First-principles data

Task: estimate the r²SCAN+rVV10 result for TiCl4 on the GaN(0001) surface with 3/4 ML OH and 1/4 ML H2O on the top Ga atoms (coverage 0.95 × 10¹⁴ cm⁻², molecular state) (remark: partly dissociated, with a bond stretched by over 18%; the slab has an unscreened polarization field; the surface is metastable, as it has a lower form; a bond of the surface opens).
Answer: shortest bond from adsorbate Cl to surface Ga 2.25 Å, shortest bond from adsorbate Ti to surface O 1.77 Å, shortest O-H···Cl hydrogen bond length, from surface H to acceptor Cl 2.03 Å and largest change in Ti-Cl bond length on adsorption 0.572 Å